Simulation summary

At the GGA-PBEsol level, MnCu3Te2Se2 [Cmm2] shows a DOS within ~0.2 eV of E_F of 0.410 states/eV per atom, a spin polarisation near the Fermi level of 83.03 %, a Voigt–Reuss–Hill shear modulus of 16.04 GPa, an isotropic Young's modulus in the Voigt–Reuss–Hill (VRH) scheme of 41.16 GPa, a maximum local spin moment of 2.541 μ_B and a ν (Hill average) of 0.283. At the GGA-PBEsol level, Ni₂Sn₃ [P-3m1] (lattice parameters set to Ni₂In₃ values) shows a DOS within ~0.2 eV of E_F of 0.495 states/eV per atom. At the r2SCAN+D3(BJ) level, PtV₂Te₆ [C2/m] shows a DOS within ~0.2 eV of E_F of 0.637 states/eV per atom. According to PBEsol+SOC, LaMnSi₂ [Cmcm] has a DOS within ~0.2 eV of E_F of 0.442 states/eV per atom, a maximum local spin moment of 1.851 μ_B and a maximum magnitude of the site-projected orbital moment of 0.029 μ_B. Measurements on it find an ordered moment of 2.07 μB (TbFeSi2 type, for Mn, neutron diffraction). According to r²SCAN, Cr₄Mg [I4/m] has a DOS within ~0.2 eV of E_F of 0.789 states/eV per atom. At the GGA-PBEsol level, LaN₂ [Fm-3m] shows a DOS within ~0.2 eV of E_F of 1.373 states/eV per atom and a Fermi-surface average of v_F of 3.131 10⁵ m/s. According to OFR2, ZrNi₆Zn [P-6m2] (lattice parameters set to TiNi₆Zn values) has a DOS within ~0.2 eV of E_F of 1.095 states/eV per atom. According to HSE, Ti₃Ir [Immm] has a DOS within ~0.2 eV of E_F of 0.752 states/eV per atom, a Fermi-surface average of v_F of 3.517 10⁵ m/s, a Voigt–Reuss–Hill shear modulus of 92.90 GPa, an isotropic Young's modulus in the Voigt–Reuss–Hill (VRH) scheme of 237.5 GPa, an energy relative to the Pm-3n phase of -27.40 meV atom⁻¹ and a ν (Hill average) of 0.278. At the r²SCAN level, Ce2O2Cl5 [Cmmm] (-1.5% biaxial strain in the (010) plane) (remark: doubtful) shows a DOS within ~0.2 eV of E_F of 0.705 states/eV per atom. At the optB86b-vdW level, Ta4VMn5 [P4/mmm] shows a DOS within ~0.2 eV of E_F of 0.297 states/eV per atom. According to r²SCAN, LaB₆ [Pm-3m] (lattice parameters set to CaB₆ values) has a DOS within ~0.2 eV of E_F of 0.121 states/eV per atom, a Voigt–Reuss–Hill shear modulus of 142.5 GPa, an isotropic Young's modulus in the Voigt–Reuss–Hill (VRH) scheme of 341.2 GPa, an elastic stiffness constant C11 of 508.9 GPa, an elastic stiffness constant C12 of 27.47 GPa and an elastic stiffness constant C44 of 98.88 GPa. When unstrained LaB6 (Pm-3m) is measured, the Young's modulus is 479 GPa (298 K), the C11 is 474 GPa (single crystal, 200 K, ultrasonic), the C12 is 18.2 GPa (single crystal, 300 K, sound velocity) and the C44 is 84 GPa (single crystal, 200 K, ultrasonic). At the r²SCAN level, Y4Pt3Ga [Pmm2] (+1% biaxial strain in the (001) plane) shows a DOS within ~0.2 eV of E_F of 0.631 states/eV per atom, a strain energy E_s of 1.705 meV atom⁻¹ and an average in-plane stress (tensile positive) of 1.214 GPa. At the HSE12s level, Ca₈Co [Fm-3m] (remark: doubtful) shows a DOS within ~0.2 eV of E_F of 0.611 states/eV per atom. According to GGA-PBEsol, rutile WO₂ [P4₂/mnm] (under biaxial strain of -1% in the (100) plane) has a DOS within ~0.2 eV of E_F of 0.276 states/eV per atom, a strain energy E_s of 2.734 meV atom⁻¹ and an average in-plane stress (tensile positive) of -3.878 GPa. According to v2-sregTM, MgLa₃N [Pmmm] (under biaxial strain of -1% in the (010) plane) has a DOS within ~0.2 eV of E_F of 1.048 states/eV per atom. According to r²SCAN, Co2ZrSi2 [I4/mmm] has a DOS within ~0.2 eV of E_F of 0.432 states/eV per atom, a Voigt–Reuss–Hill shear modulus of 125.9 GPa, an isotropic Young's modulus in the Voigt–Reuss–Hill (VRH) scheme of 312.1 GPa, an elastic stiffness constant C11 of 346.2 GPa, an elastic stiffness constant C12 of 128.6 GPa and an elastic stiffness constant C13 of 122.6 GPa. According to HSE, Hf₂ZrCrN₄ [Pmmm] has a DOS within ~0.2 eV of E_F of 0.228 states/eV per atom, a spin polarisation near the Fermi level of -4.01 %, a Voigt–Reuss–Hill shear modulus of 172.7 GPa, an isotropic Young's modulus in the Voigt–Reuss–Hill (VRH) scheme of 421.3 GPa, a maximum local spin moment of 2.931 μ_B and a ν (Hill average) of 0.219. According to GGA-PBEsol, SnPdTe₃Se [P3m1] has a DOS within ~0.2 eV of E_F of 0.457 states/eV per atom. At the vdW-DF3-opt2 level, Ca₂N [R-3m] shows a DOS within ~0.2 eV of E_F of 0.309 states/eV per atom and a Fermi-surface average of v_F of 4.477 10⁵ m/s. According to HSE, RuCoCuAl [P4mm] ([001], [110] shear strain component = +3%) (remark: doubtful: the cells may be in different spin or electronic states, so their differences needn't come from the stated change) has a DOS within ~0.2 eV of E_F of 0.350 states/eV per atom, a spin polarisation near the Fermi level of -43.81 % and a maximum local spin moment of 1.746 μ_B. According to LDA, La2ScO2 [I4/mmm] (remark: doubtful: it relaxed to a cell whose proportions differ from the given one's by over 8%) has a DOS within ~0.2 eV of E_F of 1.798 states/eV per atom. At the GGA-PBEsol level, Ta₅W₂ [C2/m] (-1.5% biaxial strain in (001), no Poisson relaxation) shows a DOS within ~0.2 eV of E_F of 0.881 states/eV per atom, a strain energy E_s of 13.00 meV atom⁻¹ and an average in-plane stress (tensile positive) of -8.512 GPa. According to LDA, Mg2Au2Ga [Immm] has a DOS within ~0.2 eV of E_F of 0.263 states/eV per atom. According to BEEF-vdW, Zr3NiGe2Si2 [Pmm2] (at 15 GPa) has a DOS within ~0.2 eV of E_F of 0.388 states/eV per atom. At the GGA-PBEsol level, Rh3NiGa2 [P-3m1] (-1% uniaxial strain along [1-100]) shows a DOS within ~0.2 eV of E_F of 0.930 states/eV per atom, a spin polarisation near the Fermi level of -22.35 %, a maximum local spin moment of 0.467 μ_B, a strain energy E_s of 0.808 meV atom⁻¹ and a σ (uniaxial, tension positive) of -1.966 GPa. At the PBEsol+SOC level, Hf₄RuAlC₂ [P-6m2] shows a DOS within ~0.2 eV of E_F of 0.534 states/eV per atom. According to HSE, Hf2Ge [I4/mcm] (+1.5% uniaxial strain along [001]) (remark: doubtful) has a DOS within ~0.2 eV of E_F of 0.361 states/eV per atom. According to LDA, GeWS2Se2 [C2/m] has a DOS within ~0.2 eV of E_F of 0.440 states/eV per atom. At the GGA-PBEsol level, Zr₂Si₃C₅ [I-4m2] shows a DOS within ~0.2 eV of E_F of 0.113 states/eV per atom. At the optB88-vdW level, TaB [Pnma] shows a DOS within ~0.2 eV of E_F of 0.199 states/eV per atom. At the r2SCAN+rVV10 level, 2H-TaS₂ shows a DOS within ~0.2 eV of E_F of 0.759 states/eV per atom. At the r2SCAN-L level, MnAl [Pm-3m] (-0.5% biaxial strain in the (110) plane) shows a DOS within ~0.2 eV of E_F of 0.983 states/eV per atom, a Fermi-surface average of v_F of 2.707 10⁵ m/s, a spin polarisation near the Fermi level of -79.42 %, a maximum local spin moment of 1.982 μ_B, a strain energy E_s of 0.220 meV atom⁻¹ and an average in-plane stress (tensile positive) of -0.867 GPa. Experimentally, unstrained MnAl (τ, P4/mmm) has an ordered moment of 1.94 μB (for Mn).